At the BEEF-vdW (VASP) level, the +0.8%-strained Ru/Pt/Pd(111) surface (one Ru layer) with adsorbed oxygen shows an adsorption energy ΔE_O at θ = 1/4 ML of -2.98 eV.